Calculated properties

Compound & System & Theory & Remark & Quadrupole coupling C_Q of ¹⁷O [MHz] \\
\hline
amorphous InGaZnO4 of low density (5.53 g/cm³) & O atom (bonded to 1 Ga and 2 Zn; 3.32 Å from the defect) at an O vacancy holding one H (charge -1; as H on metal; the missing O was bonded to 1 Ga and 2 Zn; nearest metals Ga at 1.8 Å, Zn at 2.1 Å, Zn at 2.6 Å, In at 2.9 Å and Ga at 3.1 Å) & HSE06 on r²SCAN geometries & such values missed their lab check; a learned potential made the glass; the structure isn't a minimum in HSE06; it may ionize in a larger cell; metals trap two of the electrons, and in HSE06 such forms are almost never as stable as charge +1; includes a lasting rearrangement of the glass; the sign means little, as η is near 1 & -5.05 \\